Formula & Symmetry & System & Functional & Result \\
\hline
tetragonal YScSb & I4/mmm & - & GGA-PBEsol & lowest optical phonon at the zone centre (negative if imaginary) 82.91 cm⁻¹ \\
trigonal Hf$_{3}$Ta$_{2}$AlC$_{2}$ & P3m1 & - & PET-OMat-S (machine-learned potential) & lowest optical phonon at the zone centre (negative if imaginary) 39.33 cm⁻¹ \\
orthorhombic Cu$_{4}$Hg$_{2}$SnGeTe$_{8}$ & Amm2 & - & MACE-MPA-0 (machine-learned potential) & lowest optical phonon at the zone centre (negative if imaginary) 28.96 cm⁻¹ \\
rhombohedral NaUO$_{4}$ & R$\bar{3}$m & - & r²SCAN & lowest optical phonon at the zone centre (negative if imaginary) 123.7 cm⁻¹ \\
tetragonal MgLi$_{2}$SiS$_{4}$ & I$\bar{4}$2m & - & N12 & lowest optical phonon at the zone centre (negative if imaginary) 119.5 cm⁻¹; mean electronic relative permittivity 4.003; long-wavelength refractive index (mean over directions) 2.001; birefringence (extraordinary less ordinary index) -0.030 \\
monoclinic C$_{18}$H$_{8}$N$_{4}$O$_{2}$ & P2$_{1}$/c & at 1 GPa & r2SCAN+D3(BJ) & lowest optical phonon at the zone centre (negative if imaginary) 33.47 cm⁻¹ \\
SrSi2 & P4332 & - & PET-OMAD-S (machine-learned potential) & lowest optical phonon at the zone centre (negative if imaginary) 63.04 cm⁻¹ \\
monoclinic Ta$_{2}$Ir$_{3}$Co$_{3}$ & Pm & - & PET-OMat-S (machine-learned potential) & lowest optical phonon at the zone centre (negative if imaginary) 84.30 cm⁻¹ \\
L12 Ni$_{3}$Au & - & - & EAM (force field) & lowest optical phonon at the zone centre (negative if imaginary) 132.6 cm⁻¹ \\
KGe6 & Cmcm & - & PET-OMat-S (machine-learned potential) & lowest optical phonon at the zone centre (negative if imaginary) 34.83 cm⁻¹ \\
tetragonal HfCo$_{8}$ & I4/mmm & - & MACE-MPA-0 (machine-learned potential) & lowest optical phonon at the zone centre (negative if imaginary) 102.2 cm⁻¹ \\
Gd3Pd3AlGa2 & Amm2 & - & PET-OMat-S (machine-learned potential) & lowest optical phonon at the zone centre (negative if imaginary) 76.95 cm⁻¹ \\
trigonal AgCuBrI & P3m1 & - & r²SCAN & lowest optical phonon at the zone centre (negative if imaginary) 25.28 cm⁻¹ \\
tetragonal CdSnSeTe & I$\bar{4}$m2 & - & MACE-MPA-0 (machine-learned potential) & lowest optical phonon at the zone centre (negative if imaginary) -35.29 cm⁻¹ \\
trigonal Pb$_{5}$HgSe$_{3}$Te$_{3}$ & P3m1 & - & GFN1-xTB (tight binding) & lowest optical phonon at the zone centre (negative if imaginary) 36.44 cm⁻¹ \\
K4RuO4 & C2/m & - & MACE-MPA-0 (machine-learned potential) & lowest optical phonon at the zone centre (negative if imaginary) 96.04 cm⁻¹ \\